Calculated properties

MoAmN3 (No. 15) | DFT-r2SCAN | Mo-site Vzz: 5.61 ×10²¹ V/m² | electric field gradient asymmetry η at the molybdenum nucleus: 0.41 | unsigned quadrupole coupling constant (QCC) of Mo: 2.99 MHz | position of the highest-frequency peak in the molybdenum NQR spectrum: 0.868 MHz
IrFe (No. 221) | r²SCAN+SOC | magnetocrystalline anisotropy K: 0.0042 MJ/m³ | magnetic anisotropy energy (MAE): 0.0007 meV per magnetic atom
AlGa4Pd3Sr2 (No. 115) | DFT-r2SCAN | n(Pd 4d) per atom summed over filled states: 9.3 | band center ε_4d − EF of occupied Pd states: -3.34 eV | n(Ga 4s) per atom summed over filled states: 1.3 | band center ε_4s − EF of occupied Ga states: -6.38 eV | n(Ga 4p) per atom summed over filled states: 2.3 | band center ε_4p − EF of occupied Ga states: -2.66 eV
HgCaCl2 (No. 166) | r²SCAN+rVV10 | conduction-band effective mass: 0.47 mₑ
GaY8P3Te4 (No. 166) | r²SCAN+rVV10 | absorption cross section per unit volume of a small sphere in water from 400 to 700 nm: 12 μm²/μm³ | absorption cross section per unit volume of a small sphere in water from 700 to 1350 nm: 11 μm²/μm³
Sn3Hf5Ge (No. 193) | DFT-r2SCAN | plasma frequency ωp: 3.05 eV | vF,rms: 4.27 ×10⁵ m/s | product of electrical resistivity ρ and carrier mean free path λ: 23.9 ×10⁻¹⁶ Ω m² | plasma frequency along the direction where it is lowest: 2.49 eV | maximum Drude plasma frequency: 3.94 eV | ρ × λ (best axis): 15.8 ×10⁻¹⁶ Ω m²
Mn3Co (P4/mmm) | DFT-r2SCAN | real part ε1 of the complex permittivity for 633 nm light: 8.8 | imaginary dielectric function ε2(633 nm): 20
SbNS (No. 14) | DFT-HSE06 | calculated energy gap: 1.94 eV
MoHf3C4 (No. 166) | DFT-r2SCAN | n(Hf 5d) per atom summed over filled states: 2.8 | n(Mo 4d) per atom summed over filled states: 4.8 | n(C 2p) per atom summed over filled states: 3.3 | band center ε_2p − EF of occupied C states: -3.68 eV
FeAlB2O6 (No. 148) | r²SCAN+U | hole effective mass in the ab plane: 3.7 mₑ | effective mass of holes in the c direction: 7.2 mₑ
Cu4Ir2La3 (No. 12) | DFT-r2SCAN | L*: 79 | a* (CIELAB colour): 0.00 | yellowness (b*): 1 | chroma C*: 1
SrSb3Se6 (No. 11) | r²SCAN+rVV10 | plasma frequency ωp: 1.34 eV | vF,rms: 2.58 ×10⁵ m/s | product of electrical resistivity ρ and carrier mean free path λ: 74.6 ×10⁻¹⁶ Ω m² | plasma frequency along the direction where it is lowest: 0.68 eV | maximum Drude plasma frequency: 1.74 eV | ρ × λ (best axis): 46.0 ×10⁻¹⁶ Ω m²
TaKRb2Se4 (No. 121) | r²SCAN+rVV10 | E_form: -1.30 eV per atom
NaNbO3 (Pmn21) | DFT-r2SCAN | n(Nb 4d) per atom summed over filled states: 2.5 | VBM-referenced center of mass of the occupied Nb 4d partial DOS: -3.53 eV | n(O 2p) per atom summed over filled states: 4.9 | VBM-referenced center of mass of the occupied O 2p partial DOS: -2.08 eV
AmMnTeO6 (No. 15) | r²SCAN+U | conduction-band effective mass: 6.40 mₑ
AlNi2MgLa8 (No. 44) | DFT-r2SCAN | net spin moment: 0.08 μ_B/atom